DFT results

1. NiRe2O8 [#147], spins up-up-down: r²SCAN+rVV10 magnetic moment per atom 0.06 μ_B/atom